First-principles data

Crystal  Symmetry  Functional  Remark  Formation energy [eV per atom]
Hf2MoSi2  P4/mbm  hybrid DFT (HSE06)  -  -0.8
HfCo4Ge6  I-42m  GAM  doubtful: it includes the strain energy of another functional's geometry  -0.1
Ti3SnC  P4/mbm  PET-MAD-S 1.6 (machine-learned potential)  doubtful  -0.7
Cd2Hg4S3Se3  Cm  DFT (r2SCAN)  -  -0.4
ScMn3S4  Pm-3m  hybrid DFT (HSE06)  not the ground state; doubtful: it includes the strain energy of another functional's geometry  -1.3
BaZn2Sb2  P4/nmm  BEEF-vdW  doubtful: it includes the strain energy of another functional's geometry  -0.5
Ba2ZnO3  C2/c  hybrid DFT (HSE06)  -  -2.3
Hf4Zr4CN  C2/m  hybrid DFT (HSE06)  -  -0.6